First-principles data

## CaBePH in No. 156, (01-11) surface
r2SCAN results
remark: may be polar
surface formation energy: 1.04 J/m^2

## KBiP2S6 in No. 4, (100) surface
r2SCAN+rVV10 results
surface formation energy: 0.27 J/m^2

## Ba2CrO5 in No. 12, (310) surface, treated as non-magnetic
r2SCAN results
surface formation energy: 0.37 J/m^2

## AlSbO3 in No. 148, (0001) surface
r2SCAN+rVV10 results
surface formation energy: 0.13 J/m^2

## LaTi2Pd2 in No. 12, (40-1) surface
r2SCAN results
surface formation energy: 1.19 J/m^2

## Ti4Cr2Ge5 in No. 72, (001) surface, treated as non-magnetic
PBEsol results
surface formation energy: 1.81 J/m^2

## Ca2Au17 in R-3m, (10-11) surface
r2SCAN results
remark: perhaps lowered by a distortion
surface formation energy: 0.79 J/m^2

## ZnAl2Se2S2 in No. 5, (11-1) surface
r2SCAN+rVV10 results
remark: may be polar
surface formation energy: 0.72 J/m^2

## Zr3GeO8 in I-42m, (105) surface
r2SCAN results
surface formation energy: 1.57 J/m^2

## aluminate sodalite Ca4Al6O12S, (100) surface
r2SCAN results
remark: perhaps lowered by a distortion
surface formation energy: 1.62 J/m^2

## YNiSn3 in No. 57, (301) surface, treated as non-magnetic
r2SCAN results
remark: perhaps lowered by a distortion
surface formation energy: 0.94 J/m^2

## YPtCu in No. 63, (010) surface
r2SCAN results
surface formation energy: 1.37 J/m^2

## CaNi5 in No. 191, (21-30) surface
r2SCAN results
surface formation energy: 1.82 J/m^2

## Tl2Sr(CO3)2 in No. 166, (0001) surface
r2SCAN results
surface formation energy: 0.14 J/m^2

## Th3Sn2N2 in No. 12, (100) surface
r2SCAN+rVV10 results
surface formation energy: 1.35 J/m^2

## RbNaPbO3 in No. 15, (10-1) surface
r2SCAN+rVV10 results
surface formation energy: 0.65 J/m^2

## ordered CdTe0.25S0.75 in No. 31, (010) surface
r2SCAN+rVV10 results
surface formation energy: 0.44 J/m^2

## K2HgGeSe4 in No. 121, (100) surface
r2SCAN results
surface formation energy: 0.23 J/m^2

## Mg3Ni7As4 in C2/m, (100) surface, no spin
r2SCAN results
surface formation energy: 1.06 J/m^2

## CaTi2SnO6 in No. 38, (011) surface
r2SCAN results
remark: may be polar
surface formation energy: 1.08 J/m^2

## MnCu4Sn in No. 216, (311) surface
r2SCAN results
surface formation energy: 1.48 J/m^2

## MgNi2Si2 in No. 63, (112) surface, treated as non-magnetic
r2SCAN results
surface formation energy: 1.26 J/m^2

## CaPrNi2O6 in No. 11, (010) surface
r2SCAN results
surface formation energy: 1.41 J/m^2

## Ca4Ni2RhC5 in No. 12, (100) surface, treated as non-magnetic
r2SCAN results
surface formation energy: 1.05 J/m^2